Within r²SCAN, S diffusion along the coincidence interface of Cu(111) with bcc Ta(110) (matched at 14:10 surface cells, rotated by 10.2°, Ta strained by 3.1% and -2.7%) (remark: this method missed its lab check; an idealized interface) is found to have a migration energy of the S–vacancy pair on Cu sites along [-101] of 1.69 eV, a migration energy of the S–vacancy pair on Cu sites along [1-21] of 1.69 eV, a migration energy of the S interstitial or interstitialcy along [-101] of 1.88 eV and a migration energy of the S interstitial or interstitialcy along [1-21] of 1.88 eV.